Simulation summary

PBE+D3(BJ) predicts that an ultrathin sheet of Ti2Cl3Br3 in R3 (N = 2 layers) has a mean nearest-neighbour distance of 2.476 angstrom, a thickness between the outermost atoms of 8.964 angstrom and an average spacing between adjacent layers of 6.049 angstrom.